First-principles data

Task: estimate the PBE result for SrCaPbTiO6 (I-4).
Answer: computed E_gap 1.73 eV